Simulation summary

Formula  Method  Cell parameter a [Å]  Crystal density [g cm⁻³]  Mean nearest-neighbor separation [Å]  measured
cubic perovskite calcium titanate  GGA-PBE  3.882  3.858  2.102  a = 3.897 Å (cubic perovskite); CaTiO3 (perovskite, Pnma): density = 4 g/cm³ (specific gravity)